LiF (Fm3̄m, cubic), under [111] uniaxial tensile stress by r²SCAN (remark: past the first instability in r2SCAN) -> distance between the Li-F neighbours that the load stretches most (at 17.5% tensile strain) 2.108 Å, distance between the Li-F neighbours that the load stretches most (at 20% tensile strain) 2.128 Å, distance between the Li-F neighbours that the load stretches most (at 22.5% tensile strain) 2.149 Å, distance between the Li-F neighbours that the load stretches most (at 25% tensile strain) 2.171 Å, distance between the Li-F neighbours that the load stretches most (at 27.5% tensile strain) 2.195 Å, distance between the Li-F neighbours that the load stretches most (at 30% tensile strain) 2.219 Å